Task: estimate the BEEF-vdW result for Zr5TiPt4Ni2 [Pm] (remark: doubtful: it includes the strain energy of another functional's geometry).
Answer: E_mix (ref. Ti3Pt2Ni and Zr3Pt2Ni, both P21/m) 8.743 meV/atom

Task: estimate the DFT (r2SCAN) result for a neutral Cs-site vacancy (V(Cs)) in CsH (cesium hydride) [P-6m2] (36-atom supercell) (remark: doubtful: the moment doesn't fit the electron count, so bands are partly filled on this k-mesh).
Answer: total magnetization of the cell 0.749 Bohr magnetons and maximum atom-resolved spin moment 0.025 Bohr magnetons

Q: What does DFT (r2SCAN) give for the (0001) surface of Fe2Co3 [R-3m] (4.0 Å film)?
A: The vacuum work function is 4.07 eV.

Q: What does DFT (LDA) give for TlInF3 [I4/mmm]?
A: The electron effective mass is 0.78 m₀.

Task: estimate the WC result for SrHOBr [P6_3mc].
Answer: wavenumber of the lowest-lying optical phonon at the Brillouin zone centre (negative if imaginary) 30.61 cm-1

Q: What does DFT-PBEsol give for the Ru-Cu-Al compound Ru2CuAl3 [Cmmm]?
A: The K0 is 188 GPa.

Q: What does r2SCAN+rVV10 give for a neutral B interstitial (B(i)) in Sr-Au-In compound Sr2AuIn7 [P4mm] (30 atoms per supercell, pure elements as reference) (remark: doubtful: it includes the strain energy of another functional's geometry)?
A: The defect formation enthalpy ΔHf is 2.83 eV.

Task: estimate the r2SCAN+D3(BJ) result for C substituting for N in ZnAlNO [Pca21] (1 in 8) (remark: doubtful: it includes the strain energy of another functional's geometry).
Answer: substitution energy 4.75 eV